Q: What does transition-state theory on HSE06-D3(BJ)//r²SCAN+rVV10 give for the reaction [C4H9S]* + HfCl4 → Cl* + [C4H9S]HfCl3 at a full inhibitor layer of butanethiol (bound by BuSH + OH* → C4H9S* + H2O; 5.2 per nm²), less one molecule per cell, on amorphous InGaZnO4 with 6.9 OH/nm² (lateral cell area 1.16 nm², under 10 Pa of gas) (remark: not checked against measurements; from a constrained structure, not a true saddle; in the adsorbed product the ligand only bridges to the surface; one patch of a glass that a learned potential made; the products lie above the transition state; the slab has a lower form; the top may be a constrained point on the way into the layer; with estimated vibrations)?
A: The common logarithm of the net per-site reaction rate in s⁻¹ at 150 °C, competition from other reactions ignored is -1.1, the common logarithm of the net per-site reaction rate in s⁻¹ at 250 °C, competition from other reactions ignored is 0.3 and the common logarithm of the net per-site reaction rate in s⁻¹ at 350 °C, competition from other reactions ignored is 0.5.

Q: What does transition-state theory on HSE06-D3(BJ)//r²SCAN+rVV10 give for the reaction butanal → C4H8O* (in which the surface's O-Si bond parts) on amorphous SiO2 with 4.1 OH per nm² (1.45 nm² cell, gas at 10 Pa) (remark: r2SCAN+rVV10 missed its lab check on sticking probabilities; one patch of a glass that a learned potential made; the slab has a lower form; with estimated vibrations)?
A: The Arrhenius parameter Ea for the rate constant from the adsorbed state at 250 °C is 2.06 eV, the lg(k/s⁻¹) for the reaction starting from the adsorbed state, 250 °C is -7.8, the log10(k_rev/s⁻¹) at 250 °C is -9.9 and the log10 of the reaction probability at 250 °C is -15.0.